## MgCdSn4O6 (space group Cm), neutral O vacancy (next to 1 Mg and 3 Sn), 36-atom cell, from the pure elements
LDA results
remark: doubtful: it includes the strain energy of another functional's geometry
ΔEf: 4.9 eV

## orthorhombic copper germanate (space group Pmma, #51)
PBEsol+SOC results
remark: not the ground state
maximum site-projected spin moment: 0.612 Bohr magnetons
magnitude of the largest atomic orbital magnetic moment: 0.057 Bohr magnetons

## Cd3ZnS3Te (space group P1)
r²SCAN results
unit cell dimension a: 4.199 Å
cell length b: 9.356 Å
unit cell dimension c: 11.06 Å

## Au4Ag3 (space group Immm, #71)
GGA-PBEsol results
Debye temperature (elastic): 191.1 K